## rhombohedral Y2MgNiO6 (R-3)
r²SCAN+U results
bulk elastic modulus: 164 GPa

## monoclinic Zn4GaAlAs2Se4 (P2)
r²SCAN results
bulk elastic modulus: 66 GPa

## Ag3F (P63/mcm)
r²SCAN+D3 results
bulk elastic modulus: 101 GPa

## tetragonal Hf2N (I4_1/amd)
r²SCAN results
bulk elastic modulus: 191 GPa